Computed values

At the r2SCAN+rVV10 level, BiSb<sub>3</sub>STe<sub>5</sub> (space group Pm, no. 6) (+2.4% uniaxial strain along [001]) shows an energy relative to the unstrained structure of 1.407 meV per atom and a uniaxial stress (tension positive) of 0.559 GPa.

At the DFT (LDA) level, B3As2Sb (space group Imm2) (-1.5% uniaxial strain along [010]) shows an energy relative to the unstrained structure of 3.004 meV per atom and a uniaxial stress (tension positive) of -4.368 GPa.

At the PET-OMat-S (machine-learned potential) level, CuNi<sub>2</sub>Ru (space group P-6m2, no. 187) (+1% biaxial strain in the (11-20) plane) shows an energy relative to the unstrained structure of 2.331 meV per atom and an average of the two in-plane principal stresses (tension taken as positive) of 3.116 GPa.

According to MACE-MPA-0 (machine-learned potential), Cu<sub>3</sub>SrO<sub>4</sub> (space group Cmmm, no. 65) (-1.5% uniaxial strain along [010], other dimensions held) has an energy relative to the unstrained structure of 2.646 meV per atom and a uniaxial stress (tension positive) of -4.143 GPa.

According to MACE-MPA-0 (machine-learned potential), YCdRbBr<sub>5</sub>Cl (space group P1, no. 1) (-1% uniaxial strain along [001]) has an energy relative to the unstrained structure of 0.093 meV per atom and a uniaxial stress (tension positive) of -0.075 GPa.

According to hybrid DFT (HSE06), Si<sub>2</sub>CGe (space group Fmm2, no. 42) (-0.8% uniaxial strain along [001]) has an energy relative to the unstrained structure of 0.619 meV per atom and a uniaxial stress (tension positive) of -1.524 GPa.

At the r2SCAN+D3(BJ)-ATM level, Zn<sub>2</sub>AgCuRb<sub>2</sub>Se<sub>4</sub> (space group C2/m, no. 12) (-2.4% uniaxial strain along [100]) shows an energy relative to the unstrained structure of 1.539 meV per atom and a uniaxial stress (tension positive) of -0.786 GPa.

According to DFT (PBEsol), Rb<sub>2</sub>TeO<sub>3</sub> (space group P321, no. 150) (-0.75% biaxial strain in the (0001) plane) has an energy relative to the unstrained structure of 0.454 meV per atom and an average of the two in-plane principal stresses (tension taken as positive) of -0.433 GPa.

At the MACE-MPA-0 (machine-learned potential) level, NiMgO<sub>2</sub> (space group I4<sub>1</sub>/amd, no. 141) (+2% biaxial strain in the (001) plane) (remark: not the ground state) shows an energy relative to the unstrained structure of 6.351 meV per atom and an average of the two in-plane principal stresses (tension taken as positive) of 5.150 GPa.

At the DFT (PBEsol) level, BiSbO<sub>3</sub> (space group Pna2<sub>1</sub>, no. 33) (+3% uniaxial strain along [100]) shows an energy relative to the unstrained structure of 2.943 meV per atom and a uniaxial stress (tension positive) of 1.873 GPa.

At the DFT (PBEsol) level, ordered Sn<sub>0.25</sub>Si<sub>0.375</sub>Ge<sub>0.375</sub> (space group Pm, no. 6) (+1% uniaxial strain along [001]) shows an energy relative to the unstrained structure of 0.874 meV per atom and a uniaxial stress (tension positive) of 1.158 GPa.

At the MACE-MPA-0+D3(BJ) (machine-learned potential) level, stannite HgCu<sub>2</sub>GeS<sub>4</sub> (+2.25% shear strain between [001] and [110]) shows an energy relative to the unstrained structure of 0.882 meV per atom and a τ of 0.641 GPa.

According to DFT (LDA), ordered Mg<sub>0.2</sub>Cd<sub>0.8</sub>Te (space group R3m, no. 160) (+2.25% uniaxial strain along [1-100]) has an energy relative to the unstrained structure of 2.278 meV per atom and a uniaxial stress (tension positive) of 0.952 GPa.

According to PET-MAD-S 1.6 (machine-learned potential), CdCu<sub>4</sub>Sc (space group F-43m, no. 216) (-1.2% biaxial strain in the (110) plane) has an energy relative to the unstrained structure of 2.827 meV per atom and an average of the two in-plane principal stresses (tension taken as positive) of -2.676 GPa.

According to DFT (PBEsol), Al<sub>4</sub>In<sub>2</sub>P<sub>3</sub>As<sub>3</sub> (space group P3m1, no. 156) (+1% biaxial strain in the (0001) plane) has an energy relative to the unstrained structure of 2.181 meV per atom and an average of the two in-plane principal stresses (tension taken as positive) of 1.483 GPa.

According to Tersoff (force field), wurtzite BeO (space group P6<sub>3</sub>mc, no. 186) (+3.6% shear strain between [11-20] and [0001]) has an energy relative to the unstrained structure of 4.895 meV per atom and a τ of 5.818 GPa.

At the MACE-MPA-0 (machine-learned potential) level, hexagonal diamond Sn (space group P63/mmc) (-1.5% biaxial strain in the (0001) plane, other dimensions held) shows an energy relative to the unstrained structure of 4.458 meV per atom and an average of the two in-plane principal stresses (tension taken as positive) of -1.402 GPa.

According to DFT (r2SCAN), α-GeTe (space group R3m, no. 160) (+1.8% shear strain between [11-20] and [1-100]) has an energy relative to the unstrained structure of 1.029 meV per atom and a τ of 0.642 GPa.

At the rev-vdW-DF2 level, SiTe (space group Cmc2<sub>1</sub>, no. 36) (-3% biaxial strain in the (010) plane) shows an energy relative to the unstrained structure of 14.64 meV per atom and an average of the two in-plane principal stresses (tension taken as positive) of -2.882 GPa.

At the MACE-MPA-0 (machine-learned potential) level, Ga<sub>3</sub>NAs<sub>2</sub> (space group P3m1, no. 156) (+2.4% biaxial strain in the (10-10) plane, other dimensions held) shows an energy relative to the unstrained structure of 10.93 meV per atom and an average of the two in-plane principal stresses (tension taken as positive) of 3.509 GPa.

According to hybrid DFT (HSE06), Ga<sub>3</sub>In<sub>2</sub>As<sub>4</sub>Sb (space group R3m, no. 160) (+2% biaxial strain in the (0001) plane) has an energy relative to the unstrained structure of 8.096 meV per atom and an average of the two in-plane principal stresses (tension taken as positive) of 2.384 GPa.

According to PET-MAD-S 1.6+D3(BJ) (machine-learned potential), Bi<sub>2</sub>Te<sub>2</sub>O<sub>7</sub> (space group C2/m, no. 12) (+2% uniaxial strain along [100], other dimensions held) has an energy relative to the unstrained structure of 3.044 meV per atom and a uniaxial stress (tension positive) of 2.943 GPa.

According to DFT (PBEsol), Hg<sub>2</sub>Cd<sub>2</sub>Mg<sub>2</sub>TeS<sub>5</sub> (space group C2, no. 5) (-3% uniaxial strain along [010]) has an energy relative to the unstrained structure of 1.543 meV per atom and a uniaxial stress (tension positive) of -0.607 GPa.

According to MACE-MPA-0+D3(BJ) (machine-learned potential), AgNCO (space group Cmcm, no. 63) (+1% biaxial strain in the (100) plane) (remark: doubtful: it relaxed to a cell whose proportions differ from the given one's by over 8%) has an energy relative to the unstrained structure of 0.679 meV per atom and an average of the two in-plane principal stresses (tension taken as positive) of 0.709 GPa.